DFT results

According to r²SCAN+rVV10, the point defect Ni_Au (site 2 of 2) in Tl2Au4S3 (space group Pmmn, orthorhombic) (substitution level 1/16) has a substitution energy of 0.54 eV.
According to hybrid DFT (HSE06), the point defect Zn_Pt in Pt2NiAl3 (space group P-4m2, tetragonal) (substitution level 1/8) (remark: doubtful: it includes the strain energy of another functional's geometry) has a substitution energy of 2.55 eV.
According to MACE-MPA-0 (machine-learned potential), the point defect Ta_Sc in BaSc2S3 (space group P-3m1, trigonal) (substitution level 1/8) (remark: doubtful) has a substitution energy of 3.32 eV.
According to DFT (PBEsol), the point defect Ni_V (site 3 of 3) in VWN2 (space group P3m1, trigonal) (substitution level 1/12) has a substitution energy of 3.41 eV.
According to hybrid DFT (HSE06), the point defect Pb_Sn in U2Ru2Sn (space group P4/mbm, tetragonal) (substitution level 1/6) (remark: doubtful: it includes the strain energy of another functional's geometry) has a substitution energy of 0.79 eV.
At the optB86b-vdW level, Si substituting for Ga (site 1 of 4) in Mg2Ga9Al (space group P4/mmm) (1 in 18) (remark: doubtful: it includes the strain energy of another functional's geometry) shows a substitution energy of 0.69 eV.
According to r²SCAN+SOC, Hg substituting for Ga (site 2 of 3) in Ca2Zn3Ga4Si (space group C222) (1 in 12) (remark: doubtful: it includes the strain energy of another functional's geometry) has a substitution energy of 0.26 eV.
At the MACE-MPA-0+D3(BJ) (machine-learned potential) level, the point defect I_Te (site 3 of 4) in ordered Mg0.375Zn0.625Se0.5Te0.5 (space group Pm, monoclinic) (substitution level 1/8) shows a substitution energy of -0.26 eV.